Computed values

## beta-GaSe
DD-RSH-CAM with spin-orbit coupling results
offset of the lowest direct gap above the band gap calculated with DD-RSH-CAM: 0.25 eV

## Ga(NO2)(NO3)4 (I-4)
DD-RSH-CAM with spin-orbit coupling results
offset of the lowest direct gap above the band gap calculated with DD-RSH-CAM: 0.02 eV

## SrCaLaBiO6 (Pc)
DD-RSH-CAM with spin-orbit coupling results
offset of the lowest direct gap above the band gap calculated with DD-RSH-CAM: 0.24 eV

## uzonite (As4S5)
DD-RSH-CAM with spin-orbit coupling results
offset of the lowest direct gap above the band gap calculated with DD-RSH-CAM: 0.27 eV

## HgAlSbTe (R3m)
DD-RSH-CAM with spin-orbit coupling results
offset of the lowest direct gap above the band gap calculated with DD-RSH-CAM: 0.00 eV

## potassium zirconium oxide K4Zr5O12 (P-3m1)
DD-RSH-CAM with spin-orbit coupling results
offset of the lowest direct gap above the band gap calculated with DD-RSH-CAM: 0.00 eV

## PbCuAsO4 (P-1)
DD-RSH-CAM with spin-orbit coupling results
offset of the lowest direct gap above the band gap calculated with DD-RSH-CAM: 0.15 eV

## C6N4 (P21/c)
DD-RSH-CAM results
offset of the lowest direct gap above the band gap calculated with DD-RSH-CAM: 0.05 eV

## thortveitite-type In2Si2O7
DD-RSH-CAM with spin-orbit coupling results
offset of the lowest direct gap above the band gap calculated with DD-RSH-CAM: 0.20 eV

## In4(P2S6)3 (P21/c)
DD-RSH-CAM with spin-orbit coupling results
offset of the lowest direct gap above the band gap calculated with DD-RSH-CAM: 0.08 eV

## thallium silver telluride Tl3AgTe2 (P21/c)
DD-RSH-CAM with spin-orbit coupling results
offset of the lowest direct gap above the band gap calculated with DD-RSH-CAM: 0.08 eV

## bismuth zinc oxide BiZnO3 (R3)
DD-RSH-CAM with spin-orbit coupling results
offset of the lowest direct gap above the band gap calculated with DD-RSH-CAM: 0.85 eV

## karrooite (MgTi2O5) (Cmcm)
DD-RSH-CAM results
offset of the lowest direct gap above the band gap calculated with DD-RSH-CAM: 0.06 eV

## yttrium indium sulfide YIn3S6 (P21/m)
DD-RSH-CAM with spin-orbit coupling results
offset of the lowest direct gap above the band gap calculated with DD-RSH-CAM: 0.19 eV

## chalcopyrite CdSiAs2 (I-42d)
DD-RSH-CAM with spin-orbit coupling results
offset of the lowest direct gap above the band gap calculated with DD-RSH-CAM: 0.00 eV

## NaSmGeO4 (Pnma)
DD-RSH-CAM results
remark: 4f levels left out
offset of the lowest direct gap above the band gap calculated with DD-RSH-CAM: 0.17 eV

## potassium cadmium tin oxide K2CdSnO4 (P2/c)
DD-RSH-CAM with spin-orbit coupling results
offset of the lowest direct gap above the band gap calculated with DD-RSH-CAM: 0.15 eV

## InSbS4 (I-4)
DD-RSH-CAM with spin-orbit coupling results
offset of the lowest direct gap above the band gap calculated with DD-RSH-CAM: 0.00 eV

## gallium aluminum nitride Ga3AlN4 (Pm)
DD-RSH-CAM with spin-orbit coupling results
offset of the lowest direct gap above the band gap calculated with DD-RSH-CAM: 0.00 eV

## YP3O9 (Cc)
DD-RSH-CAM with spin-orbit coupling results
offset of the lowest direct gap above the band gap calculated with DD-RSH-CAM: 0.05 eV

## Sr3TeO6 (P21/c)
DD-RSH-CAM with spin-orbit coupling results
offset of the lowest direct gap above the band gap calculated with DD-RSH-CAM: 0.20 eV

## copper vanadium oxide CuVO3 (C2/c)
DD-RSH-CAM with spin-orbit coupling results
offset of the lowest direct gap above the band gap calculated with DD-RSH-CAM: 0.10 eV

## aluminum selenide AlSe (R3m)
DD-RSH-CAM with spin-orbit coupling results
offset of the lowest direct gap above the band gap calculated with DD-RSH-CAM: 1.05 eV

## stannite Ag2ZnSnS4
DD-RSH-CAM with spin-orbit coupling results
offset of the lowest direct gap above the band gap calculated with DD-RSH-CAM: 0.00 eV

## As2Te2S (C2/m)
DD-RSH-CAM with spin-orbit coupling results
offset of the lowest direct gap above the band gap calculated with DD-RSH-CAM: 0.07 eV

## AgAlGeSe4 (I-4)
DD-RSH-CAM with spin-orbit coupling results
offset of the lowest direct gap above the band gap calculated with DD-RSH-CAM: 0.00 eV

## lithium barium telluride Li2BaTe2 (Pnma)
DD-RSH-CAM with spin-orbit coupling results
offset of the lowest direct gap above the band gap calculated with DD-RSH-CAM: 0.00 eV

## Rb2CuVS4 (Fddd)
DD-RSH-CAM with spin-orbit coupling results
offset of the lowest direct gap above the band gap calculated with DD-RSH-CAM: 0.27 eV

## ε-InSe
DD-RSH-CAM with spin-orbit coupling results
offset of the lowest direct gap above the band gap calculated with DD-RSH-CAM: 0.00 eV

## cadmium zinc telluride Cd4ZnTe5 (I-4)
DD-RSH-CAM with spin-orbit coupling results
offset of the lowest direct gap above the band gap calculated with DD-RSH-CAM: 0.00 eV

## K3As2Te4 (P21/c)
DD-RSH-CAM with spin-orbit coupling results
offset of the lowest direct gap above the band gap calculated with DD-RSH-CAM: 0.15 eV

## half-Heusler NbRhSn
DD-RSH-CAM with spin-orbit coupling results
offset of the lowest direct gap above the band gap calculated with DD-RSH-CAM: 0.08 eV